{"formula": "Al2Ga2Sb3P", "sg": "Cmm2", "xc": "PET-OMat-S (machine-learned potential)", "volume [Å^3/atom]": 27.6}
{"formula": "tetragonal GeSi2Zr", "sg": "I4/mmm, no. 139", "case": "constrained to the ZrGa2Ge lattice", "xc": "GGA-PBEsol", "electronic DOS in a window of about ±0.2 eV centered on the Fermi energy [states/eV per atom]": 0.536, "mean Fermi speed [10⁵ m/s]": 5.610, "free-carrier plasma energy averaged over all directions [eV]": 6.420, "Drude plasma frequency for light polarized in the basal plane [eV]": 6.668, "Drude plasma energy ħω_p along the c axis [eV]": 5.892, "direction-averaged ρλ [10⁻¹⁶ Ω m²]": 8.939}
{"formula": "tetragonal GaIn5S8", "sg": "I-4, no. 82", "xc": "r²SCAN", "a-axis lattice constant [Å]": 9.114, "c [Å]": 7.887, "density [g/cc]": 4.564, "avg. NN distance rNN [Å]": 2.466, "minimum distance from In to its nearest neighbors [Å]": 2.483, "d_max from In to its first coordination shell [Å]": 2.944}
{"formula": "monoclinic MoNb3W2", "sg": "P2/m, no. 10", "case": "under uniaxial strain of +1.5% in the [001] direction", "xc": "PET-OMat-S (machine-learned potential)", "volume [Å^3/atom]": 17.1}
{"formula": "tetragonal CdHg4Te5", "sg": "I-4m2, no. 119", "xc": "LDA", "volume [Å^3/atom]": 33.5}
{"formula": "trigonal Pt2SSe5Sn", "sg": "P3m1, no. 156", "xc": "LDA", "remark": "doubtful: it includes the strain energy of another functional's geometry", "formation enthalpy [eV/atom]": -0.38}
{"formula": "RuIr", "sg": "P4/mmm", "xc": "LDA", "electronic DOS in a window of about ±0.2 eV centered on the Fermi energy [states/eV per atom]": 0.875, "mean Fermi speed [10⁵ m/s]": 7.241, "Voigt–Reuss–Hill shear modulus [GPa]": 251.2, "VRH-averaged elastic modulus E [GPa]": 620.6, "C11 [GPa]": 765.8, "C12 [GPa]": 148.8}
{"formula": "ZrTi2N", "sg": "Cmmm", "case": "on the lattice of ZrTi2O", "xc": "LDA", "electronic DOS in a window of about ±0.2 eV centered on the Fermi energy [states/eV per atom]": 0.480, "mean Fermi speed [10⁵ m/s]": 3.623}
{"formula": "A15 AlMo3", "xc": "LDA", "formation enthalpy [eV/atom]": -0.26}
{"formula": "monoclinic C4NbTaTi2", "sg": "P2/m, no. 10", "xc": "GGA-PBEsol", "lowest q = 0 optical phonon frequency ν_opt (minus sign if imaginary) [cm⁻¹]": 166.0, "electron-phonon coupling parameter": 0.497, "electron mean free path at room temperature [nm]": 6.615}
{"formula": "tetragonal Ge2SiSn", "sg": "P-4m2, no. 115", "xc": "GGA-PBEsol", "bulk modulus K [GPa]": 64}
{"formula": "tetragonal CrTa2Ti", "sg": "P4/mmm, no. 123", "xc": "r²SCAN", "a-axis lattice constant [Å]": 3.109, "c [Å]": 6.665, "density [g/cc]": 11.90, "avg. NN distance rNN [Å]": 2.711}
{"formula": "La2Mn2O3S2", "sg": "I4/mmm", "xc": "rev-vdW-DF2+SOC", "remark": "not the ground state", "calculated bandgap energy [eV]": 0.00}
{"formula": "tetragonal Al2ScSn", "sg": "P4/mmm, no. 123", "case": "constrained to the Mg2ScSn lattice", "xc": "GGA-PBEsol", "remark": "doubtful", "mean Fermi speed [10⁵ m/s]": 5.591}
{"formula": "InGa3BAs5", "sg": "R3m", "xc": "HSE06", "formation enthalpy [eV/atom]": -0.20}
{"formula": "rhombohedral Be2Se3TeZn2", "sg": "R3m, no. 160", "xc": "r²SCAN", "density [g/cc]": 4.986, "avg. NN distance rNN [Å]": 2.330, "a-axis lattice constant [Å]": 3.918, "c [Å]": 38.58, "average distance from the Be site to its 4 nearest neighbors [Å]": 2.325}